Relaxed structures from a DFT study of CH3C(O)CHC(CH2)O adsorbed on Al-terminated Ni2Al3(10-11)

They can include metastable forms and reference structures, such as a clean host or a free molecule. Learned potentials proposed many of the starting structures, and made any amorphous part.

A slab (Al60C5H6Ni30O2), relaxed in rev-vdW-DF2 with the first 50 atoms held:
103
Lattice="11.7163 0 0 -5.5533 10.3166 0 0 0 25" pbc="T T F"
Al 5.361 1.13 6
Al 1.908 3.193 6
Al -1.546 5.256 6
Al 6.716 7.32 6
Al 3.262 9.383 6
Al 2.685 0.572 6.107
Al 8.154 1.882 6.054
Al -0.769 2.635 6.107
Al 4.7 3.946 6.054
Al 7.493 4.698 6.107
Al 1.246 6.009 6.054
Al 4.039 6.762 6.107
Al -2.208 8.072 6.054
Al 0.585 8.825 6.107
Al 6.055 10.136 6.054
Ni 9.837 0.777 7.418
Ni 6.383 2.841 7.418
Ni 2.929 4.904 7.418
Ni -0.524 6.967 7.418
Ni -3.978 9.031 7.418
Ni 7.162 0.221 7.528
Ni 3.708 2.284 7.528
Ni 0.254 4.348 7.528
Ni -3.2 6.411 7.528
Ni 5.063 8.474 7.528
Al 2.598 0.427 8.839
Al -0.856 2.49 8.839
Al 7.407 4.553 8.839
Al 3.953 6.617 8.839
Al 0.499 8.68 8.839
Al 5.391 1.179 8.892
Al 8.184 1.932 8.946
Al 1.937 3.243 8.892
Al 4.73 3.995 8.946
Al -1.517 5.306 8.892
Al 1.276 6.059 8.946
Al 6.746 7.369 8.892
Al -2.178 8.122 8.946
Al 3.292 9.433 8.892
Al 6.085 10.185 8.946
Ni 7.074 0.074 10.257
Ni 3.62 2.138 10.257
Ni 0.166 4.201 10.257
Ni -3.287 6.264 10.257
Ni 4.975 8.328 10.257
Ni 0.945 1.582 10.366
Ni 9.207 3.645 10.366
Ni 5.753 5.708 10.366
Ni 2.299 7.771 10.366
Ni -1.155 9.835 10.366
Al 8.132 1.801 11.628
Al -2.267 7.998 11.635
Al 2.631 0.461 11.732
Al 5.441 1.227 11.736
Al 4.645 3.865 11.655
Al 7.429 4.579 11.712
Al 1.191 5.93 11.65
Al 3.963 6.633 11.728
Al 0.509 8.705 11.697
Al 3.304 9.468 11.748
Al 5.997 10.039 11.66
Al -0.822 2.556 11.779
Al 1.958 3.3 11.754
Al -1.487 5.356 11.763
Al 6.775 7.407 11.756
Ni 0.861 1.409 13.112
Ni 9.877 0.801 13.216
Ni 6.447 2.933 13.231
Ni 9.108 3.452 13.248
Ni 5.656 5.535 13.193
Ni -0.464 7.074 13.222
Ni 2.196 7.591 13.201
Ni -1.26 9.662 13.19
Ni 2.945 4.973 13.306
Ni -3.953 9.106 13.255
Al 5.266 1.18 14.403
Al 7.948 1.531 14.366
Al 2.021 3.064 14.443
Al -2.343 7.826 14.401
Al 0.639 8.938 14.443
Al 3.332 9.312 14.448
Al 4.593 3.737 14.456
Al 7.522 4.742 14.49
Al -1.581 5.289 14.454
Al 1.112 5.81 14.474
Al 4.06 6.758 14.516
Al 6.684 7.334 14.452
Al 2.677 0.462 14.6
Al 5.978 9.997 14.577
Al -0.886 2.39 14.667
O -0.11 4.951 15.588
O -0.074 0.925 16.056
C -0.224 3.571 16.188
C 1.122 2.928 16.437
C 1.063 1.491 16.501
C 2.189 0.63 16.689
H -3.61 9.938 17.042
H 3.042 1.081 17.206
H 1.815 3.396 17.156
H -2.045 4.179 17.224
C -1.06 3.731 17.444
H -1.231 2.747 17.907
H -0.547 4.378 18.179

A slab (Al60C5H6Ni30O2), relaxed in rev-vdW-DF2 with the first 50 atoms held:
103
Lattice="11.7163 0 0 -5.5533 10.3166 0 0 0 25" pbc="T T F"
Al 5.361 1.13 6
Al 1.908 3.193 6
Al -1.546 5.256 6
Al 6.716 7.32 6
Al 3.262 9.383 6
Al 2.685 0.572 6.107
Al 8.154 1.882 6.054
Al -0.769 2.635 6.107
Al 4.7 3.946 6.054
Al 7.493 4.698 6.107
Al 1.246 6.009 6.054
Al 4.039 6.762 6.107
Al -2.208 8.072 6.054
Al 0.585 8.825 6.107
Al 6.055 10.136 6.054
Ni 9.837 0.777 7.418
Ni 6.383 2.841 7.418
Ni 2.929 4.904 7.418
Ni -0.524 6.967 7.418
Ni -3.978 9.031 7.418
Ni 7.162 0.221 7.528
Ni 3.708 2.284 7.528
Ni 0.254 4.348 7.528
Ni -3.2 6.411 7.528
Ni 5.063 8.474 7.528
Al 2.598 0.427 8.839
Al -0.856 2.49 8.839
Al 7.407 4.553 8.839
Al 3.953 6.617 8.839
Al 0.499 8.68 8.839
Al 5.391 1.179 8.892
Al 8.184 1.932 8.946
Al 1.937 3.243 8.892
Al 4.73 3.995 8.946
Al -1.517 5.306 8.892
Al 1.276 6.059 8.946
Al 6.746 7.369 8.892
Al -2.178 8.122 8.946
Al 3.292 9.433 8.892
Al 6.085 10.185 8.946
Ni 7.074 0.074 10.257
Ni 3.62 2.138 10.257
Ni 0.166 4.201 10.257
Ni -3.287 6.264 10.257
Ni 4.975 8.328 10.257
Ni 0.945 1.582 10.366
Ni 9.207 3.645 10.366
Ni 5.753 5.708 10.366
Ni 2.299 7.771 10.366
Ni -1.155 9.835 10.366
Al 8.114 1.796 11.645
Al 4.646 3.863 11.615
Al 2.601 0.424 11.7
Al -0.85 2.516 11.703
Al 1.97 3.272 11.734
Al 7.412 4.565 11.691
Al 1.19 5.912 11.678
Al -2.266 7.992 11.658
Al 0.497 8.691 11.697
Al 5.991 10.031 11.711
Al 5.416 1.22 11.763
Al -1.493 5.359 11.772
Al 3.999 6.677 11.757
Al 6.777 7.406 11.778
Al 3.315 9.486 11.774
Ni 0.855 1.454 13.149
Ni 2.23 7.614 13.133
Ni 9.095 3.509 13.172
Ni 2.943 4.96 13.175
Ni 5.629 5.495 13.183
Ni -1.261 9.653 13.193
Ni 9.923 0.853 13.257
Ni 6.458 2.915 13.26
Ni -0.457 7.053 13.325
Ni -3.979 9.134 13.332
Al 4.491 3.6 14.343
Al 2.774 0.722 14.42
Al 8.063 1.649 14.424
Al 1.814 3.252 14.422
Al 7.531 4.824 14.435
Al -2.408 7.81 14.434
Al 0.649 8.885 14.433
Al 5.427 1.087 14.46
Al -0.785 2.692 14.469
Al -1.498 5.242 14.479
Al 6.579 7.356 14.476
Al 3.279 9.384 14.488
Al 1.216 5.907 14.629
Al 3.881 6.527 14.637
Al 6.105 10.233 14.726
O 5.099 7.464 15.628
O 2.562 6.351 16.014
C 4.354 8.679 16.156
C 5.404 9.702 16.536
H 10.466 0.267 16.985
C 2.538 7.196 17.117
C 3.393 8.241 17.203
H 6.124 9.293 17.271
H 0.51 6.797 17.689
C 1.521 6.811 18.137
H 3.333 8.862 18.1
H 1.714 5.796 18.52
H 1.519 7.515 18.978

A slab (Al60C5H6Ni30O2), relaxed in rev-vdW-DF2 with the first 50 atoms held:
103
Lattice="11.7163 0 0 -5.5533 10.3166 0 0 0 25" pbc="T T F"
Al 5.361 1.13 6
Al 1.908 3.193 6
Al -1.546 5.256 6
Al 6.716 7.32 6
Al 3.262 9.383 6
Al 2.685 0.572 6.107
Al 8.154 1.882 6.054
Al -0.769 2.635 6.107
Al 4.7 3.946 6.054
Al 7.493 4.698 6.107
Al 1.246 6.009 6.054
Al 4.039 6.762 6.107
Al -2.208 8.072 6.054
Al 0.585 8.825 6.107
Al 6.055 10.136 6.054
Ni 9.837 0.777 7.418
Ni 6.383 2.841 7.418
Ni 2.929 4.904 7.418
Ni -0.524 6.967 7.418
Ni -3.978 9.031 7.418
Ni 7.162 0.221 7.528
Ni 3.708 2.284 7.528
Ni 0.254 4.348 7.528
Ni -3.2 6.411 7.528
Ni 5.063 8.474 7.528
Al 2.598 0.427 8.839
Al -0.856 2.49 8.839
Al 7.407 4.553 8.839
Al 3.953 6.617 8.839
Al 0.499 8.68 8.839
Al 5.391 1.179 8.892
Al 8.184 1.932 8.946
Al 1.937 3.243 8.892
Al 4.73 3.995 8.946
Al -1.517 5.306 8.892
Al 1.276 6.059 8.946
Al 6.746 7.369 8.892
Al -2.178 8.122 8.946
Al 3.292 9.433 8.892
Al 6.085 10.185 8.946
Ni 7.074 0.074 10.257
Ni 3.62 2.138 10.257
Ni 0.166 4.201 10.257
Ni -3.287 6.264 10.257
Ni 4.975 8.328 10.257
Ni 0.945 1.582 10.366
Ni 9.207 3.645 10.366
Ni 5.753 5.708 10.366
Ni 2.299 7.771 10.366
Ni -1.155 9.835 10.366
Al 4.665 3.855 11.61
Al 2.595 0.426 11.722
Al 8.094 1.792 11.666
Al 1.985 3.278 11.739
Al -1.491 5.389 11.704
Al 1.194 5.922 11.655
Al 3.965 6.637 11.688
Al -2.262 7.991 11.696
Al 0.512 8.718 11.719
Al 6.009 10.053 11.659
Al 5.401 1.214 11.76
Al -0.809 2.53 11.755
Al 7.434 4.617 11.752
Al 6.774 7.416 11.768
Al 3.33 9.482 11.754
Ni 9.135 3.503 13.097
Ni 2.219 7.636 13.137
Ni 0.824 1.385 13.242
Ni 6.418 2.903 13.218
Ni 2.974 4.997 13.219
Ni 5.606 5.49 13.175
Ni -0.462 7.055 13.232
Ni -1.249 9.664 13.227
Ni 9.861 0.865 13.278
Ni -3.886 9.068 13.346
Al 4.45 3.571 14.344
Al -1.29 5.111 14.325
Al 1.712 3.307 14.392
Al 4.059 6.829 14.438
Al 6.652 7.288 14.436
Al 5.9 9.857 14.433
Al 2.768 0.739 14.451
Al 5.475 1.065 14.459
Al 1.204 5.916 14.485
Al 0.603 8.8 14.529
Al 3.188 9.438 14.453
Al 8.081 1.848 14.575
Al 7.432 4.563 14.59
Al -2.214 7.867 14.627
Al -0.829 2.502 14.682
O 7.557 6.129 15.572
O 8.129 3.498 16.038
C -2.882 6.556 16.197
C -2.024 5.323 16.396
C 9.322 3.951 16.495
C -1.402 2.909 16.701
H -1.09 5.549 16.924
H 9.876 1.988 17.111
H -0.518 3.225 17.267
H -3.849 8.139 17.333
C -3.219 7.251 17.507
H -2.296 7.585 18.005
H 7.961 6.566 18.188

A slab (Al60C5H6Ni30O2), relaxed in rev-vdW-DF2 with the first 50 atoms held:
103
Lattice="11.7163 0 0 -5.5533 10.3166 0 0 0 25" pbc="T T F"
Al 5.361 1.13 6
Al 1.908 3.193 6
Al -1.546 5.256 6
Al 6.716 7.32 6
Al 3.262 9.383 6
Al 2.685 0.572 6.107
Al 8.154 1.882 6.054
Al -0.769 2.635 6.107
Al 4.7 3.946 6.054
Al 7.493 4.698 6.107
Al 1.246 6.009 6.054
Al 4.039 6.762 6.107
Al -2.208 8.072 6.054
Al 0.585 8.825 6.107
Al 6.055 10.136 6.054
Ni 9.837 0.777 7.418
Ni 6.383 2.841 7.418
Ni 2.929 4.904 7.418
Ni -0.524 6.967 7.418
Ni -3.978 9.031 7.418
Ni 7.162 0.221 7.528
Ni 3.708 2.284 7.528
Ni 0.254 4.348 7.528
Ni -3.2 6.411 7.528
Ni 5.063 8.474 7.528
Al 2.598 0.427 8.839
Al -0.856 2.49 8.839
Al 7.407 4.553 8.839
Al 3.953 6.617 8.839
Al 0.499 8.68 8.839
Al 5.391 1.179 8.892
Al 8.184 1.932 8.946
Al 1.937 3.243 8.892
Al 4.73 3.995 8.946
Al -1.517 5.306 8.892
Al 1.276 6.059 8.946
Al 6.746 7.369 8.892
Al -2.178 8.122 8.946
Al 3.292 9.433 8.892
Al 6.085 10.185 8.946
Ni 7.074 0.074 10.257
Ni 3.62 2.138 10.257
Ni 0.166 4.201 10.257
Ni -3.287 6.264 10.257
Ni 4.975 8.328 10.257
Ni 0.945 1.582 10.366
Ni 9.207 3.645 10.366
Ni 5.753 5.708 10.366
Ni 2.299 7.771 10.366
Ni -1.155 9.835 10.366
Al 8.105 1.788 11.649
Al 4.653 3.861 11.646
Al 1.188 5.946 11.638
Al 6.024 10.047 11.649
Al 2.61 0.463 11.736
Al -0.826 2.493 11.699
Al 7.42 4.584 11.711
Al -1.485 5.337 11.735
Al 3.957 6.651 11.709
Al 6.761 7.418 11.745
Al -2.276 7.972 11.67
Al 0.519 8.711 11.732
Al 5.426 1.216 11.783
Al 1.954 3.304 11.752
Al 3.329 9.476 11.774
Ni 9.131 3.479 13.139
Ni -1.265 9.658 13.126
Ni 9.904 0.86 13.238
Ni 2.979 5.014 13.246
Ni 5.636 5.547 13.164
Ni -0.537 6.995 13.223
Ni 0.868 1.371 13.256
Ni 6.455 2.93 13.263
Ni 2.159 7.624 13.272
Ni -3.927 9.087 13.281
Al -0.681 2.719 14.444
Al 2.037 3.104 14.43
Al 4.595 3.77 14.445
Al -1.601 5.228 14.435
Al 1.04 5.658 14.381
Al 6.702 7.291 14.425
Al 5.856 9.849 14.425
Al 5.28 1.208 14.495
Al 8.115 1.787 14.455
Al 7.508 4.749 14.484
Al 4.068 6.855 14.471
Al 0.419 8.666 14.521
Al 3.167 9.439 14.508
Al 2.701 0.459 14.607
Al -2.354 7.824 14.603
O 7.733 0.369 15.591
C 6.306 0.508 16.146
O 3.579 0.201 16.245
C 0.168 9.46 16.434
C -1.288 9.419 16.537
C -2.017 8.206 16.704
H 6.856 2.383 17.117
H -1.459 7.356 17.109
H -3.023 8.321 17.121
H 0.677 8.831 17.187
C 6.435 1.393 17.368
H 5.438 1.557 17.805
H 7.083 0.926 18.132

A slab (Al60C5H6Ni30O2), relaxed in rev-vdW-DF2 with the first 50 atoms held:
103
Lattice="11.7163 0 0 -5.5533 10.3166 0 0 0 25" pbc="T T F"
Al 5.361 1.13 6
Al 1.908 3.193 6
Al -1.546 5.256 6
Al 6.716 7.32 6
Al 3.262 9.383 6
Al 2.685 0.572 6.107
Al 8.154 1.882 6.054
Al -0.769 2.635 6.107
Al 4.7 3.946 6.054
Al 7.493 4.698 6.107
Al 1.246 6.009 6.054
Al 4.039 6.762 6.107
Al -2.208 8.072 6.054
Al 0.585 8.825 6.107
Al 6.055 10.136 6.054
Ni 9.837 0.777 7.418
Ni 6.383 2.841 7.418
Ni 2.929 4.904 7.418
Ni -0.524 6.967 7.418
Ni -3.978 9.031 7.418
Ni 7.162 0.221 7.528
Ni 3.708 2.284 7.528
Ni 0.254 4.348 7.528
Ni -3.2 6.411 7.528
Ni 5.063 8.474 7.528
Al 2.598 0.427 8.839
Al -0.856 2.49 8.839
Al 7.407 4.553 8.839
Al 3.953 6.617 8.839
Al 0.499 8.68 8.839
Al 5.391 1.179 8.892
Al 8.184 1.932 8.946
Al 1.937 3.243 8.892
Al 4.73 3.995 8.946
Al -1.517 5.306 8.892
Al 1.276 6.059 8.946
Al 6.746 7.369 8.892
Al -2.178 8.122 8.946
Al 3.292 9.433 8.892
Al 6.085 10.185 8.946
Ni 7.074 0.074 10.257
Ni 3.62 2.138 10.257
Ni 0.166 4.201 10.257
Ni -3.287 6.264 10.257
Ni 4.975 8.328 10.257
Ni 0.945 1.582 10.366
Ni 9.207 3.645 10.366
Ni 5.753 5.708 10.366
Ni 2.299 7.771 10.366
Ni -1.155 9.835 10.366
Al 1.189 5.926 11.634
Al -2.265 7.986 11.638
Al 5.413 1.248 11.712
Al 8.096 1.784 11.694
Al -0.826 2.516 11.743
Al 1.977 3.303 11.749
Al 4.648 3.847 11.697
Al 7.407 4.552 11.69
Al 3.963 6.634 11.678
Al 0.521 8.727 11.728
Al 3.339 9.483 11.746
Al 6.015 10.072 11.652
Al 2.627 0.481 11.766
Al -1.503 5.333 11.759
Al 6.765 7.413 11.768
Ni 2.188 7.62 13.126
Ni 6.436 2.906 13.191
Ni 9.111 3.474 13.195
Ni 3.016 5.036 13.233
Ni 5.642 5.55 13.181
Ni -0.483 6.999 13.226
Ni -1.266 9.634 13.178
Ni 9.844 0.899 13.307
Ni 0.883 1.38 13.283
Ni -3.955 9.098 13.28
Al 5.614 0.962 14.341
Al 1.869 3.255 14.417
Al 1.166 5.814 14.432
Al 4.068 6.944 14.41
Al -2.352 7.789 14.427
Al 2.994 9.53 14.396
Al 5.787 9.807 14.402
Al -0.737 2.64 14.53
Al 7.497 4.724 14.468
Al -1.515 5.202 14.456
Al 6.717 7.279 14.478
Al 0.523 8.701 14.538
Al 2.735 0.452 14.61
Al 4.707 3.871 14.674
Al 8.095 1.897 14.75
O 3.314 2.945 15.515
C 3.523 1.627 16.178
O 5.784 3.721 16.207
C 5.018 1.442 16.382
C 6.01 2.461 16.573
C 7.411 2.119 16.776
H 5.257 0.501 16.893
H 7.979 2.952 17.214
H 7.584 1.176 17.31
H 1.666 1.792 17.305
C 2.743 1.639 17.484
H 2.866 0.675 18.002
H 3.107 2.442 18.15
